HSE06-D3(BJ)//r2SCAN+rVV10 run on amorphous SiO2 with 4.1 OH per nm², reaction [C2H5O]* + MoOCl4 → Cl* + [C2H5O]MoOCl3 at a full inhibitor layer of ethanol (bound by EtOH + OH* → C2H5O* + H2O; 3.4 per nm²), 1.45 nm² cell (remark: not checked against measurements; an unconfirmed saddle; one patch of a glass that a learned potential made; the slab has a lower form) finished: ETS − E(separated reactants) = 0.49 eV, activation barrier relative to the adsorbed state = 1.28 eV
optB88-vdW//r2SCAN+rVV10 run on W(110) (clean surface), reaction Mo(cht)(CO)3 → C10H7MoO3* + H* (by C-H scission; Mo(cht)(CO)3 = tricarbonyl(cycloheptatriene)molybdenum) at a full inhibitor layer of (dimethylamino)trimethylsilane (bound by SiMe3(NMe2) → SiC5H14N* + ½ H2; 2.0 per nm²), less one molecule per cell,, 1.48 nm² periodic slab model (remark: not checked against measurements; an unconfirmed saddle; other bonds change too) finished: ETS − E(separated reactants) = -4.21 eV, activation barrier relative to the adsorbed state = 0.88 eV, change in transition-state energy due to the inhibitor (inhibited − uninhibited, most favorable site on each) = 0.50 eV
rev-vdW-DF2//r2SCAN+rVV10 run on amorphous Si₃N₄ surface with 4.3 NH₂ nm⁻² and 4.3 NH nm⁻², reaction N-H* + HfCl4 → N-HfCl3* + HCl at a full inhibitor layer of 2,2,6,6-tetramethyl-3,5-heptanedione (enol) (bound by Hthd + NH2* → C11H19O2* + NH3; 1.7 per nm²), less one molecule per cell,, 1.16 nm² periodic slab model (remark: not checked against measurements; its edge-sharing tetrahedra may be unusually reactive; one patch of a glass that a learned potential made; the reference layer relaxed to a lower form; the slab has a lower form) finished: ETS − E(separated reactants) = -0.51 eV, activation barrier relative to the adsorbed state = 1.17 eV, change in transition-state energy due to the inhibitor (inhibited − uninhibited, most favorable site on each) = 0.56 eV, energy of the adsorbed products relative to the separated reactants = -0.83 eV, overall reaction energy, separated reactants to separated products = -0.43 eV
optB88-vdW//r2SCAN+rVV10 run on Ru(0001) (clean surface), reaction [C6H6N]* + RuCpEt(CO)2 → [C6H6N]Ru(C5H5)Et(CO)* + CO (RuCpEt(CO)2 = dicarbonyl(cyclopentadienyl)(ethyl)ruthenium) at a full inhibitor layer of aniline (bound by aniline → C6H6N* + ½ H2; 1.9 per nm²), 1.57 nm² periodic slab model (remark: not checked against measurements) finished: ETS − E(separated reactants) = 0.61 eV, activation barrier relative to the adsorbed state = 2.05 eV, energy of the adsorbed products relative to the separated reactants = -1.46 eV, overall reaction energy, separated reactants to separated products = 0.64 eV
rev-vdW-DF2//r2SCAN+rVV10 run on Mo(110) (clean surface), reaction [C4H7O]* + Hf(NMe2)4 → NMe2* + [C4H7O]Hf(NMe2)3* (Hf(NMe2)4 = tetrakis(dimethylamido)hafnium) at a full inhibitor layer of butanal (bound by butanal → C4H7O* + ½ H2; 5.9 per nm²), 1.54 nm² periodic slab model (remark: not checked against measurements; from a constrained structure, not a true saddle) finished: ETS − E(separated reactants) = 5.54 eV, activation barrier relative to the adsorbed state = 6.06 eV
rev-vdW-DF2//r2SCAN+rVV10 run on a-Al₂O₃ slab with 7.2 surface OH per nm², reaction [C6H13S]* + MoO2Cl2 → Cl* + [C6H13S]MoO2Cl at a full inhibitor layer of hexanethiol (bound by HexSH + OH* → C6H13S* + H2O; 4.5 per nm²), 1.11 nm² periodic slab model (remark: not checked against measurements; from a constrained structure, not a true saddle; one patch of a glass that a learned potential made; the slab has a lower form) finished: ETS − E(separated reactants) = 0.01 eV, activation barrier relative to the adsorbed state = 0.31 eV
optB88-vdW//r2SCAN+rVV10 run on TiN(111) surface with a full O monolayer at bulk-continuation N sites, one in three O present as O-H, reaction O-H* + Zr(NMe2)4 → O-Zr(NMe2)3* + HNMe2 (Zr(NMe2)4 = tetrakis(dimethylamido)zirconium), 0.93 nm² periodic slab model (remark: r2SCAN+rVV10 missed its lab check on barriers; from a constrained structure, not a true saddle) finished: ETS − E(separated reactants) = -1.82 eV